DFT results

According to transition-state theory on r2SCAN+rVV10, the reaction Si-CH3 + HBr → Si-Br + CH4 of one molecule with one Si-CH3 bond in hydrogenated amorphous silicon carbonitride (SiCN:H) with 39% H (modelled as Si36N22C28H54) (at one 1.86 Å bond picked as typical, with the attacked Si bonded to 2 N and 2 C, and the leaving C to 3 H and 1 Si at angles of 110°, 110° and 113° to the bond) (remark: not checked against measurements; the glass is a bond-switching model; the highest of 2 saddles; no tunnelling or back reaction) has a log10 of the pre-exponential factor in s⁻¹ at 900 °C, including the zero-point contribution of 12.6.